Mn3Si4 (I4/mmm, tetragonal), In_Si center (next to 8 Mn and 6 Si), sublattice concentration 1/20 by PET-OMat-S (machine-learned potential) → substitution energy 2.39 eV
Na2CdGeSe4 (I-4, tetragonal), Sb_Ge center, sublattice concentration 1/4 by HSE → substitution energy 1.30 eV
HfZrAsP (P63mc, hexagonal), Sb_P center, sublattice concentration 1/8 by r²SCAN → substitution energy 2.69 eV
SrP2 (P21/c, monoclinic), Te_P center (site 2 of 3), sublattice concentration 1/24 by r²SCAN → substitution energy 0.84 eV
rhombohedral lanthanum aluminium oxide (R-3c, rhombohedral), Ru_Al center, sublattice concentration 1/8 by HSE (remark: doubtful: it includes the strain energy of another functional's geometry) → substitution energy 6.14 eV
Rb3FeO3 (C2/m, monoclinic), In_Fe center, sublattice concentration 1/4 by r²SCAN → substitution energy 0.48 eV
TiP-type zirconium monophosphide, Hf_Zr center, sublattice concentration 1/16 by r²SCAN → substitution energy 0.24 eV
Ca2Ru3O8 (P1), P substituting for O (site 7 of 8), 1 in 16 by TM (remark: doubtful: it includes the strain energy of another functional's geometry) → substitution energy 2.98 eV
W3MoS7Se (Pm, monoclinic), P_S center (site 6 of 7), sublattice concentration 1/28 by r2SCAN+SOC (remark: doubtful: it includes the strain energy of another functional's geometry) → substitution energy 1.85 eV
MgCd2HgTe4 (Pm, monoclinic), Cu_Mg center, sublattice concentration 1/4 by r2SCAN+D3(BJ) (remark: doubtful) → substitution energy 2.47 eV
La7Bi2SbN2 (I4/mmm, tetragonal), As_Bi center, sublattice concentration 1/4 by optB88-vdW (remark: doubtful: it includes the strain energy of another functional's geometry) → substitution energy -0.26 eV
HfRhGe (P31m), Ga substituting for Ge (next to 3 Hf and 6 Rh), 1 in 9 by GGA-PBEsol → substitution energy 0.10 eV
ordered Mg0.25Cd0.75S (P-4m2, tetragonal), Cl_S center (next to 2 Cd and 2 Mg), sublattice concentration 1/16 by MACE-MPA-0 (machine-learned potential) → substitution energy -0.11 eV
Bi2Si3O9 (P63/m, hexagonal), Zn_Bi center, sublattice concentration 1/4 by GGA-PBEsol → substitution energy 2.62 eV
Zr3S2Te4 (P3m1, trigonal), Bi_Zr center (site 2 of 3), sublattice concentration 1/12 by TM (remark: doubtful: it includes the strain energy of another functional's geometry) → substitution energy 3.29 eV
Cr3HfTi2N6 (P3m1, trigonal), Ni_Cr center (site 1 of 3), sublattice concentration 1/12 by r²SCAN (remark: doubtful: two programs disagree under PBEsol) → substitution energy 1.83 eV
AgAuS2 (P-1), Zn substituting for Ag, 1 in 9 by PET-OMAD-S (machine-learned potential) → substitution energy -0.67 eV
MgCd2O3 (Cmc21, orthorhombic), Zn_Cd center, sublattice concentration 1/12 by LDA (remark: doubtful: it includes the strain energy of another functional's geometry) → substitution energy -0.93 eV
CaZnIn5 (P4/mmm), Na substituting for Ca, 1 in 4 by r²SCAN → substitution energy 1.12 eV
Ca2MgCu3As4 (P-4m2), Ni substituting for Cu (4-fold site), 1 in 12 by r²SCAN → substitution energy 0.30 eV
Ba2Pd4SnSb3 (C222, orthorhombic), Pt_Pd center (site 2 of 3), sublattice concentration 1/12 by r2SCAN+rVV10 → substitution energy 0.03 eV
Sr2Zn4GaSn3 (P-4m2, tetragonal), In_Sn center (4-fold site), sublattice concentration 1/12 by r²SCAN → substitution energy 0.03 eV
In6P5As (Pmm2, orthorhombic), Zn_In center (site 4 of 4), sublattice concentration 1/12 by r2SCAN+D3(BJ)-ATM (remark: doubtful: it includes the strain energy of another functional's geometry) → substitution energy 0.80 eV
Sc8C5 (C2/m, monoclinic), Hf_Sc center (site 2 of 3), sublattice concentration 1/16 by PET-MAD-S 1.6 (machine-learned potential) → substitution energy -0.39 eV
pyrite-type plumbic oxide, Sc_Pb center, sublattice concentration 1/8 by r2SCAN+rVV10 → substitution energy -5.18 eV
Sn3Ge6Si (Cm), Sb substituting for Ge (site 2 of 6), 1 in 18 by optPBE-vdW → substitution energy 0.52 eV
rock-salt InSe (Fm-3m), Gd substituting for In, 1 in 16 by SCAN+rVV10 (remark: doubtful: it includes the strain energy of another functional's geometry) → substitution energy -2.98 eV
half-Heusler HfIrSb, Y_Hf center, sublattice concentration 1/16 by LDA (remark: doubtful: it includes the strain energy of another functional's geometry) → substitution energy 0.26 eV
In4AlP4As (I-4m2), Si substituting for Al, 1 in 5 by HSE (remark: doubtful) → substitution energy 2.46 eV
β-YPS, Na_Y center, sublattice concentration 1/6 by r2SCAN-L (remark: doubtful: it includes the strain energy of another functional's geometry) → substitution energy 9.32 eV
SnSeTe, In substituting for Sn in a sheet, 1 in 8 by LDA (remark: doubtful: it includes the strain energy of another functional's geometry) → substitution energy -0.14 eV
CeNi9Si2 (I41/amd, tetragonal), Co_Ni center (12-fold site), sublattice concentration 1/18 by SevenNet-l3i5 (machine-learned potential) → substitution energy 0.18 eV